PBEsol gives Co$_{5}$Al (P$\bar{6}$2m) (biaxially strained by +2% in the (0001) plane) an out-of-plane strain normal to (0001) of -1.187 %. HSE06 gives NaBrF$_{2}$ (R$\bar{3}$m) (biaxially strained by -3.6% in the (0001) plane) an out-of-plane strain normal to (0001) of 1.988 %. r²SCAN+rVV10 gives NbMoTe4 (P-3m1) (-1% biaxial strain in the (0001) plane) an out-of-plane strain normal to (0001) of 0.609 %. HSE06+D3 predicts that LaFCl$_{2}$ (P6$_{3}$/mmc) (biaxially strained by +0.8% in the (0001) plane) has an out-of-plane strain normal to (0001) of -0.539 %.